According to MACE-MPA-0 (machine-learned potential), MgCdZn2Te4(010) (Cm, No. 8) (11.0 Å film) has a surface energy of 0.20 J/m².

At the r2SCAN meta-GGA level, the (010) surface of ZrTa2C3 (Pmmn) (9.1 Å film) (remark: doubtful: it includes the strain energy of another functional's geometry) shows a surface energy of 1.51 J/m².

At the MACE-MPA-0 (machine-learned potential) level, the (110) surface of CrB4 (Immm) (9.7 Å film) shows a surface energy of 2.39 J/m².

According to DFT (PBEsol), the (100) face of rubidium trisulfide (Rb2S3) (Cmc21, No. 36) (7.4 Å film) has a surface energy of 0.23 J/m².

According to PET-OMat-S (machine-learned potential), HfVO4(010) (Cmmm, No. 65) (13.3 Å film) has a surface energy of 0.76 J/m².

At the r2SCAN+rVV10 level, CrB-type strontium monosilicide(001) (Cmcm, No. 63) (12.2 Å film) (remark: doubtful: it includes the strain energy of another functional's geometry) shows a surface energy of 0.75 J/m².

According to DFT-LDA, YSc2N3(10-10) (P-3m1, No. 164) (8.4 Å film) has a surface energy of 3.36 J/m².

According to rSCAN, zinc-blende cadmium sulfide(110) (6.3 Å film) (remark: doubtful: it includes the strain energy of another functional's geometry) has a surface energy of 0.48 J/m².